- Cu<sub>2</sub>LaSi (space group Cmcm, No. 63): DFT (PBEsol) density of electronic states g(E) within roughly 0.2 eV on either side of the Fermi level 0.555 states/eV per atom
- YV2Ru3 (space group P4/mmm), at 3 GPa: DFT (PBEsol) density of electronic states g(E) within roughly 0.2 eV on either side of the Fermi level 0.889 states/eV per atom
- Cu<sub>7</sub>Ag (space group P2/m, No. 10): BEEF-vdW density of electronic states g(E) within roughly 0.2 eV on either side of the Fermi level 0.268 states/eV per atom
- AlGa<sub>3</sub>Au<sub>2</sub>Ca<sub>2</sub> (space group Cm, No. 8): DFT (PBEsol) density of electronic states g(E) within roughly 0.2 eV on either side of the Fermi level 0.309 states/eV per atom
- CdO (space group Fm-3m), +2% biaxial strain in the (110) plane: DFT (r2SCAN) density of electronic states g(E) within roughly 0.2 eV on either side of the Fermi level 0.044 states/eV per atom, E<sub>strain</sub> 6.889 meV/atom, ⟨σ<sub>∥</sub>⟩ (tension positive) 4.197 GPa
- BaScRhO6 (space group P312): DFT (r2SCAN) density of electronic states g(E) within roughly 0.2 eV on either side of the Fermi level 0.609 states/eV per atom, spin polarization near E<sub>F</sub> 68.14 %, maximum local spin moment 1.039 μ_B
- Hg<sub>2</sub>Mn<sub>2</sub>S<sub>3</sub>Te (space group Pmmm, No. 47): DFT-LDA (remark: not the ground state) density of electronic states g(E) within roughly 0.2 eV on either side of the Fermi level 0.254 states/eV per atom, spin polarization near E<sub>F</sub> 48.30 %, maximum local spin moment 4.539 μ_B
- Pb<sub>2</sub>ZnFeO<sub>6</sub> (space group R3, No. 146), +3% uniaxial strain along [0001], other dimensions held: DFT (r2SCAN) density of electronic states g(E) within roughly 0.2 eV on either side of the Fermi level 0.172 states/eV per atom, spin polarization near E<sub>F</sub> -81.32 %, maximum local spin moment 3.984 μ_B, E<sub>strain</sub> 6.128 meV/atom, uniaxial stress σ (positive in tension) 5.557 GPa
- SmIr3B (space group Pm-3m, No. 221): DFT (r2SCAN) density of electronic states g(E) within roughly 0.2 eV on either side of the Fermi level 1.634 states/eV per atom, spin polarization near E<sub>F</sub> 69.60 %, maximum local spin moment 5.040 μ_B
- PbTaY (space group P4/nmm, No. 129), on the lattice of YTaGe: DFT-LDA density of electronic states g(E) within roughly 0.2 eV on either side of the Fermi level 0.865 states/eV per atom
- CdYbLi (space group P-6m2, No. 187), -4.5% uniaxial strain along [11-20], other dimensions held: DFT (r2SCAN) density of electronic states g(E) within roughly 0.2 eV on either side of the Fermi level 0.668 states/eV per atom, E<sub>strain</sub> 9.341 meV/atom, uniaxial stress σ (positive in tension) -2.420 GPa
- AlTi<sub>4</sub>CN<sub>2</sub> (space group P-6m2, No. 187): DFT (r2SCAN) density of electronic states g(E) within roughly 0.2 eV on either side of the Fermi level 0.398 states/eV per atom